Computed values

ωB97M-V//ωB97X-D3(BJ) gives the gas-phase dissociative ionization e⁻ + TiF4(py) → TiF3(py)⁺ + F + 2 e⁻ (py: pyridine) (remark: not checked against measurements) a 0 K thermochemical threshold energy of 11.94 eV. r2SCAN predicts that an unsupported 1.11-nm-thick nanosheet with (0001) faces, made of hexagonal MoP in P-6m2, no. 187 (thickness 7 atomic layers, two Mo-terminated surfaces, plus an ordered top-side H adlayer, areal density 5.5 at./nm², T = 300 K, I ∥ [11-20]) (remark: not checked against measurements) has a width-normalised Sharvin conductance G_Sh/W of 7.08 G₀/nm, a ballistic conductance per unit area of 0.493 ×10¹⁵ S/m², a Sharvin conductance per unit area relative to the bulk value of 0.822, a σ/σ_bulk (same constant τ) of 0.382 and a ballistic conductance relative to the clean film along the same crystal direction of 0.873. harmonic transition-state theory on RPBE//rev-vdW-DF2 gives loss of one Cl atom from adsorbed AlH(CH3)2Cl to the surface, forming AlH(CH3)2* and Cl*, on Al-terminated CuAl2(001) (θ phase) (remark: an adsorbate has partly split) a log10 of the forward rate constant in s⁻¹ at 200 °C of 10.5, a log10 of the forward rate constant in s⁻¹ at 300 °C of 10.8 and a log10 of the forward rate constant in s⁻¹ at 400 °C of 11.1. transition-state theory with Eckart tunneling on PBE0-D3(BJ)//ωB97X-D3(BJ) predicts that the gas-phase reaction Ir(CH2CHCH2)(CO)3 + HCOOH → Ir(HCOO)(CO)3 + CH3CHCH2 (remark: the same calculation in ωB97M-V missed its lab check on rates) has a log₁₀ of the rate coefficient in cm³ molecule⁻¹ s⁻¹ at 100 °C in the high-pressure limit of -27.4, a log₁₀ of the rate coefficient in cm³ molecule⁻¹ s⁻¹ at 200 °C in the high-pressure limit of -24.7, a log₁₀ of the rate coefficient in cm³ molecule⁻¹ s⁻¹ at 300 °C in the high-pressure limit of -22.9 and a log₁₀ of the rate coefficient in cm³ molecule⁻¹ s⁻¹ at 400 °C in the high-pressure limit of -21.6.